Computed values

With r2SCAN, we obtain for an In atom (bonded to 5 O at 2.05 to 2.40 Å) in amorphous In2O3 (defect-free, quenched sample 2) (remark: such values missed their lab check, which had only other elements; a learned potential made the glass; the sign means little, as η is near 1) a quadrupole coupling C_Q of ¹¹⁵In of -220 MHz and a field-gradient asymmetry η of 0.91.